Simulation summary

[r²SCAN] Ti3Nb3Ge4 in Amm2, neutral Ge vacancy (site 1 of 3), 40-atom cell, from the pure elements: defect formation enthalpy ΔHf = 3.1 eV
[BEEF-vdW] trigonal Ga4 N1 P3 in P3m1, #156, P_N⁰ defect, supercell size: 32 atoms, reference: pure elements: defect formation enthalpy ΔHf = -1.3 eV
[r²SCAN] hexagonal ordered ScP0.5As0.5 in P63/mmc, #194, V_Sc⁰ defect, supercell size: 32 atoms, reference: pure elements: defect formation enthalpy ΔHf = 6.1 eV
[PBEsol] tetragonal Ta-Al compound Ta2Al in I41/amd, #141, N_i⁰ defect, Al-rich limit, 24-atom supercell: defect formation enthalpy ΔHf = -1.7 eV
[PBEsol] Mg6Sn5Bi in C2/m, neutral Mg vacancy (next to 2 Bi, 4 Mg and 6 Sn), 24-atom cell, from the pure elements (remark: doubtful): defect formation enthalpy ΔHf = 0.5 eV
[TM] rhombohedral Sc-Au-Ag-Ga compound Sc4Au2AgGa in R-3m, #166, Ga_Ag⁰ defect, supercell size: 32 atoms, reference: pure elements (remark: doubtful: it includes the strain energy of another functional's geometry): defect formation enthalpy ΔHf = -0.8 eV
[LDA] tetragonal Br1 H2 I1 Sr2 in P4mm, #99, Br_i⁰ defect, supercell size: 24 atoms, reference: pure elements (remark: doubtful: it includes the strain energy of another functional's geometry): defect formation enthalpy ΔHf = -0.4 eV
[HSE06] monoclinic Hf2NiSi2 (hafnium nickel silicide) in C2/m, #12, H_i⁰ defect, supercell size: 30 atoms, reference: pure elements (remark: doubtful: it includes the strain energy of another functional's geometry): defect formation enthalpy ΔHf = -0.3 eV
[PBEsol] triclinic F4 O1 V2 in P-1, #2, O_i⁰ defect, supercell size: 28 atoms, reference: pure elements (remark: doubtful: it relaxed to a cell whose proportions differ from the given one's by over 8%): defect formation enthalpy ΔHf = -1.0 eV
[HSE06] Ba6RhPd2Au in R3, neutral N interstitial, 30-atom cell, from the pure elements (remark: doubtful: it includes the strain energy of another functional's geometry): defect formation enthalpy ΔHf = -0.3 eV
[HSE06] tetragonal Zr-Mo-Au compound Zr2MoAu in P4/mmm, #123, Mo_Zr⁰ defect, supercell size: 32 atoms, reference: pure elements (remark: doubtful: it includes the strain energy of another functional's geometry): defect formation enthalpy ΔHf = 1.3 eV
[BEEF-vdW] WMo5N3 in P3m1, neutral Mo vacancy (site 1 of 5), 36-atom cell, from the pure elements (remark: doubtful: it includes the strain energy of another functional's geometry): defect formation enthalpy ΔHf = 2.0 eV
[r²SCAN] trigonal tantalum disilicide in P3212, #153, V_Ta⁰ defect, Ta-rich limit, 27-atom supercell: defect formation enthalpy ΔHf = 3.7 eV
[PET-OMAD-S (machine-learned potential)] IrPt2Zn in Cmmm, neutral Pt vacancy, 32-atom cell, from the pure elements: defect formation enthalpy ΔHf = 1.9 eV
[HSE06] hexagonal Mo-Cr compound Mo4Cr3 in P6/mmm, #191, V_Mo⁰ defect (14-fold site), Cr-rich limit, 28-atom supercell (remark: doubtful: it includes the strain energy of another functional's geometry): defect formation enthalpy ΔHf = 3.8 eV
[vdW-DF-cx] triclinic Ga7 In1 Se7 Te1 in P1, #1, V_Se⁰ defect (site 5 of 7), supercell size: 32 atoms, reference: pure elements (remark: doubtful: it includes the strain energy of another functional's geometry): defect formation enthalpy ΔHf = 3.0 eV
[MS-B86bl] tetragonal Mg-Zr-Pt compound Mg2ZrPt3 in P4/mmm, #123, V_Pt⁰ defect (next to 8 Mg and 4 Pt), supercell size: 24 atoms, reference: pure elements (remark: doubtful: it includes the strain energy of another functional's geometry): defect formation enthalpy ΔHf = 1.7 eV
[PET-OMat-S (machine-learned potential)] hexagonal Zn-Al compound Zn7Al in P-6m2, #187, V_Zn⁰ defect (site 2 of 3), Zn-rich limit, 48-atom supercell (remark: doubtful: it relaxed to a cell whose proportions differ from the given one's by over 8%): defect formation enthalpy ΔHf = 0.3 eV
[HSE06] trigonal Al2 As1 B1 P2 in P3m1, #156, V_As⁰ defect, supercell size: 54 atoms, reference: pure elements (remark: doubtful: it includes the strain energy of another functional's geometry): defect formation enthalpy ΔHf = 4.3 eV
[vdW-DF3-opt1] tetragonal Ti-Pt-Ga compound TiPt6Ga in P4/mmm, #123, Ga_Pt⁰ defect (next to 2 Ga, 8 Pt and 2 Ti), supercell size: 32 atoms, reference: pure elements (remark: doubtful: it includes the strain energy of another functional's geometry): defect formation enthalpy ΔHf = -0.3 eV
[r²SCAN] tetragonal Ti-Nb-Rh compound Ti2NbRh3 in P4/mmm, #123, V_Rh⁰ defect (14-fold site), supercell size: 24 atoms, reference: pure elements: defect formation enthalpy ΔHf = 2.2 eV
[r²SCAN] tetragonal Ba2Au3Sn4Ge (barium gold tin germanide) in P-4m2, #115, V_Au⁰ defect (5-fold site), supercell size: 30 atoms, reference: pure elements: defect formation enthalpy ΔHf = 1.4 eV
[r²SCAN] tetragonal ZrTi2AgN (zirconium titanium silver nitride) in P4/mmm, #123, V_Ti⁰ defect, supercell size: 30 atoms, reference: pure elements: defect formation enthalpy ΔHf = 2.1 eV
[r²SCAN] PbRuTeO6 in P312, neutral Pb interstitial, 27-atom cell, from the pure elements: defect formation enthalpy ΔHf = 0.8 eV
[LDA] monoclinic InAl5Sb6 (indium aluminum antimonide) in Pm, #6, V_Sb⁰ defect (site 6 of 6), supercell size: 48 atoms, reference: pure elements (remark: doubtful: it includes the strain energy of another functional's geometry): defect formation enthalpy ΔHf = 4.1 eV
[optPBE-vdW] Hf2TiPt9 in P4/mmm, neutral Hf vacancy, 48-atom cell, from the pure elements (remark: doubtful: it includes the strain energy of another functional's geometry): defect formation enthalpy ΔHf = 3.3 eV
[r2SCAN+SOC] tetragonal Sr-Mg-La compound SrMg4La5 in P4/mmm, #123, V_Mg⁰ defect (site 1 of 2), supercell size: 40 atoms, reference: pure elements (remark: doubtful: it includes the strain energy of another functional's geometry): defect formation enthalpy ΔHf = 1.3 eV
[r2SCAN+SOC] tetragonal HfTi4NbN6 (hafnium titanium niobium nitride) in P4mm, #99, Nb_Ti⁰ defect (site 1 of 4), supercell size: 48 atoms, reference: pure elements (remark: doubtful: it includes the strain energy of another functional's geometry): defect formation enthalpy ΔHf = 1.4 eV
[BEEF-vdW] monoclinic Mg-La-Sc compound Mg9LaSc2 in C2/m, #12, V_Mg⁰ defect (10-fold site), supercell size: 36 atoms, reference: pure elements (remark: doubtful: it includes the strain energy of another functional's geometry): defect formation enthalpy ΔHf = 1.0 eV
[r2SCAN+D3(BJ)] tetragonal Sr-Zn-Sn compound Sr2Zn5Sn3 in P4mm, #99, V_Sr⁰ defect (next to 4 Sn and 12 Zn), supercell size: 30 atoms, reference: pure elements: defect formation enthalpy ΔHf = 3.5 eV
[PET-MAD-S 1.6 (machine-learned potential)] orthorhombic Sc-Pd-Ga compound Sc4PdGa3 in Pmm2, #25, V_Ga⁰ defect (site 3 of 3), supercell size: 32 atoms, reference: pure elements: defect formation enthalpy ΔHf = 1.8 eV
[r²SCAN] Zr4SnS8 in R-3m, neutral Zr interstitial, 26-atom cell, from the pure elements: defect formation enthalpy ΔHf = -0.8 eV